- monoclinic Sm2Mo3O12: DFT-r2SCAN energy separation between the two highest valence bands 0.00 eV
- hexagonal Hf4C2SbS (P-6m2, no. 187): DFT-r2SCAN real part of the dielectric function at 633 nm -4.7, imaginary relative permittivity (2nk) at 633 nm 16
- Rb3Zn2PdF9 (P-3m1): DFT-r2SCAN in-plane (ab) electron effective mass 2.6 mₑ, electron effective mass along c 4.9 mₑ
- Fr3InSb2 (Ibam): r2SCAN+rVV10 size of the Sb NMR quadrupolar coupling C_Q 333 MHz, max. NQR freq. (Sb) 98.8 MHz